First-principles data

Within r2SCAN+rVV10 shifted to the HSE06 gap, TlBiCdCl₆ (space group No. 163) is found to have a long-wavelength index of refraction of 1.95, an electronic dielectric constant of 3.80, an index of refraction n for 589 nm light of 2.02, an optical birefringence (λ → ∞) of 0.017, a double refraction for 589 nm light of 0.017 and a ν_d of 20.
Mg₂Ni(SeO₃)₂Cl₂ (space group No. 12) was studied in r2SCAN+U shifted to the HSE06 gap, where its long-wavelength index of refraction equals 1.82, its electronic dielectric constant equals 3.33, its index of refraction n for 589 nm light equals 1.86, its optical birefringence (λ → ∞) equals 0.091, its double refraction for 589 nm light equals 0.098 and its ν_d equals 37.